DFT results

formula; symmetry; theory; density of states within about 0.4 eV of the Fermi energy [states/eV per atom]
Zr4C3N; #221; r2SCAN+rVV10; 0.197